Simulation summary

Within r²SCAN ΔSCF on r²SCAN+rVV10 geometries, a surface Cu atom (bonded to 9 Cu, and to 2 C of the adsorbate; 0.1 Å above the adsorbate-free surface's top heavy atom; one of 2 alike) beside intact adsorbed 3-hexyne on bare (111)-oriented copper surface (surface concentration Γ = 0.67 nm⁻²) (remark: its lab check passed, but had no case like this) is found to have a Cu 2p3/2 core-level binding energy relative to EF (calibrated against one experimental peak) of 932.81 eV, a ΔBE(Cu 2p3/2) vs. the substrate peak of 0.01 eV, a Cu 2p3/2 XPS shift due to initial-state effects, measured from the substrate's own peak of 0.14 eV and a Cu 2p3/2 final-state shift vs. the substrate line of -0.13 eV.